First-principles data

DFT (LDA) gives PdInSn [Ima2, no. 46] (remark: doubtful: it includes the strain energy of another functional's geometry) an E_form of -0.43 eV per atom.